{"compound": "VCrPd14", "space_group": "P4/mmm", "system": "neutral vacancy on the palladium sublattice (v_Pd) (site 3 of 5), 32-atom cell", "method": "PBEsol", "remark": "doubtful", "D(E) averaged from about 0.4 eV below to about 0.4 eV above EF [states/eV per atom]": 1.268, "degree of spin polarisation around EF [%]": 6.59, "total spin moment per cell [μ_B]": 3.865, "largest on-site spin moment [μ_B]": 2.701}